Calculated properties

Q: What does HISS give for a (010) slab of Ga2AlNAs2 (Cm, no. 8) (7.5 Å thin film) (remark: doubtful: it includes the strain energy of another functional's geometry)?
A: The surface energy is 0.64 J/m2.

Task: estimate the r2SCAN+SOC result for the (001) surface of CsC2N5 (C2/c) (6.0 Å film).
Answer: electron affinity 1.86 eV

Q: What does HSE give for a neutral Bi-on-Ga antisite in ZnGaBi (F-43m) (24-atom cell)?
A: The calculated gap between filled and empty levels is 0.000 eV.

Q: What does GGA-PBEsol give for the (100) surface of NaPrTiO4 (P4/nmm) (7.4 Å film)?
A: The surface energy is 0.82 J/m2.